* Mn4Pd3Ni (#139): r2SCAN net spin moment 2.3 μB/atom